tetragonal ordered Zn₀.₂Hg₀.₈Se₀.₄Te₀.₆ (space group I-4m2), (001)-plane biaxial strain: +1%, cell clamped out of plane by MACE-MPA-0 (machine-learned potential) -> elastic strain energy 1.692 meV atom⁻¹, average in-plane stress (tensile positive) 0.803 GPa
orthorhombic TaRh₂ (space group Cmmm), ε_biax = -0.75% in the (100) plane by PET-MAD-S 1.6 (machine-learned potential) -> elastic strain energy 1.808 meV atom⁻¹, average in-plane stress (tensile positive) -2.481 GPa
rhombohedral ordered Hg₀.₂Zn₀.₈Te (space group R3m), +1% uniaxial strain parallel to [0001] by Stillinger-Weber (force field) -> elastic strain energy 0.510 meV atom⁻¹, uniaxial stress σ (positive in tension) 0.564 GPa
hexagonal Sr₂PtCu (space group P6₃/mmc), ε_biax = +1.5% in the (0001) plane by CHGNet 0.3.0 (machine-learned potential) -> elastic strain energy 3.161 meV atom⁻¹, average in-plane stress (tensile positive) 1.026 GPa
monoclinic Ru₄Cu₃Al₃ (space group Cm), (001)-plane biaxial strain: +1.6%, cell clamped out of plane by PET-OMat-S (machine-learned potential) -> elastic strain energy 7.517 meV atom⁻¹, average in-plane stress (tensile positive) 5.477 GPa
rhombohedral ordered HgSe₀.₈Te₀.₂ (space group R3m), (0001)-plane biaxial strain: +3%, cell clamped out of plane by AM05 -> elastic strain energy 17.85 meV atom⁻¹, average in-plane stress (tensile positive) 2.802 GPa
tetragonal SrPtGe₃ (space group I4mm), ε_biax = -4.5% in the (001) plane by PET-OMat-S (machine-learned potential) -> elastic strain energy 31.78 meV atom⁻¹, average in-plane stress (tensile positive) -5.448 GPa
orthorhombic TiPt₃Al₅ (space group Imm2), +3% uniaxial strain parallel to [100] by PET-OMAD-S (machine-learned potential) -> elastic strain energy 5.497 meV atom⁻¹, uniaxial stress σ (positive in tension) 3.661 GPa
tetragonal Sc₄BiS₃ (space group I4/mmm), -1% uniaxial strain parallel to [110] by PET-OMAD-S (machine-learned potential) -> elastic strain energy 0.581 meV atom⁻¹, uniaxial stress σ (positive in tension) -0.963 GPa
cubic ordered Mg₁.₇₅Cd₀.₂₅Si (space group P-43m), [110]–[001] shear strain: +1.5% by DFT-r2SCAN -> elastic strain energy 0.644 meV atom⁻¹, tangential stress 0.678 GPa
tetragonal ordered CaMgSi₀.₇₅Ge₀.₂₅ (space group I4mm), ε_biax = +0.5% in the (001) plane by DFT-r2SCAN -> elastic strain energy 0.332 meV atom⁻¹, average in-plane stress (tensile positive) 0.502 GPa
tetragonal ZrO₂, [100]–[001] shear strain: +2.25% by vdW-DF -> elastic strain energy 0.210 meV atom⁻¹, tangential stress 0.238 GPa